Within HSE, Ga2Al2BiSb3 (C2) (remark: doubtful: it includes the strain energy of another functional's geometry) is found to have an energy of mixing ΔE_mix (reference states: GaAlBi2 and GaAlSb2, both in space group I-42d) of 3.960 meV per atom.
GaAlBiSb (Cc) was studied in HSE (remark: doubtful: it includes the strain energy of another functional's geometry), where its energy of mixing ΔE_mix (reference states: GaAlBi2 and GaAlSb2, both in space group I-42d) equals 5.212 meV per atom.